barium monoferrite (BaFe2S4) was studied in HSE06 with independent particles, where its electronic permittivity by independent particles on HSE06's bands equals 6.28 and its absorption coefficient at 193 nm on HSE06's bands equals 72.42 per μm.
Within HSE06 with independent particles, orthorhombic RbSm2CuSe4 (rubidium samarium copper selenide) (Cmcm) is found to have an electronic permittivity by independent particles on HSE06's bands of 6.03 and an absorption coefficient at 248 nm on HSE06's bands of 62.97 per μm.
GdS2 (P21/c) was studied in HSE06 with independent particles, where its electronic permittivity by independent particles on HSE06's bands equals 7.74 and its absorption coefficient at 193 nm on HSE06's bands equals 130.32 per μm.
Within HSE06 with independent particles, Li2ZnSnTe4 (I-42m) is found to have an electronic permittivity by independent particles on HSE06's bands of 6.75 and an absorption coefficient at 248 nm on HSE06's bands of 76.89 per μm.
monoclinic silver(II) oxide (wavelength: 589) was studied in HSE06 with independent particles, where its electronic permittivity by independent particles on HSE06's bands equals 9.24.
Within HSE06 with independent particles, orthorhombic Sr3PuN4 (strontium plutonium nitride) (Fmm2) is found to have an electronic permittivity by independent particles on HSE06's bands of 6.18 and an absorption coefficient at 248 nm on HSE06's bands of 53.25 per μm.
Within HSE06 with independent particles, rhombohedral Sr4IrO6 (strontium iridium oxide) (R-3c) is found to have an electronic permittivity by independent particles on HSE06's bands of 4.34 and an absorption coefficient at 193 nm on HSE06's bands of 41.95 per μm.
tetragonal MgZn3Te4 (magnesium zinc telluride) (I-42m) was studied in HSE06 with independent particles, where its electronic permittivity by independent particles on HSE06's bands equals 6.45 and its absorption coefficient at 248 nm on HSE06's bands equals 79.31 per μm.
Within HSE06 with independent particles, NdAg3Te3 (R-3) is found to have an electronic permittivity by independent particles on HSE06's bands of 9.14 and an absorption coefficient at 193 nm on HSE06's bands of 119.74 per μm.
monoclinic NaBiO2 (sodium bismuth oxide) (C2/c) was studied in HSE06 with independent particles, where its electronic permittivity by independent particles on HSE06's bands equals 4.55 and its absorption coefficient at 248 nm on HSE06's bands equals 40.56 per μm.
Within HSE06 with independent particles, tetragonal MgGa2SnN4 (magnesium gallium tin nitride) (I-42m) is found to have an electronic permittivity by independent particles on HSE06's bands of 4.98 and an absorption coefficient at 248 nm on HSE06's bands of 18.73 per μm.
Ag2HgSiTe4 (I-42m) was studied in HSE06 with independent particles, where its electronic permittivity by independent particles on HSE06's bands equals 9.00 and its absorption coefficient at 248 nm on HSE06's bands equals 90.64 per μm.
Within HSE06 with independent particles, tetragonal SrMnBiF (strontium manganese bismuth fluoride) (P4/nmm) is found to have an electronic permittivity by independent particles on HSE06's bands of 7.96 and an absorption coefficient at 193 nm on HSE06's bands of 131.53 per μm.
Within HSE06 with independent particles, orthorhombic Cu2SiTe3 (Cmc21) is found to have an electronic permittivity by independent particles on HSE06's bands of 9.68 and an absorption coefficient at 248 nm on HSE06's bands of 92.50 per μm.
Within HSE06 with independent particles, orthorhombic RbZnScTe3 (rubidium zinc scandium telluride) (Cmcm) is found to have an electronic permittivity by independent particles on HSE06's bands of 6.84 and an absorption coefficient at 248 nm on HSE06's bands of 70.93 per μm.
Within HSE06 with independent particles, nitratine (sodium nitrate) (R-3c) (wavelength: 193) is found to have an electronic permittivity by independent particles on HSE06's bands of 2.33 and a Abbe number on HSE06's bands of 39.0.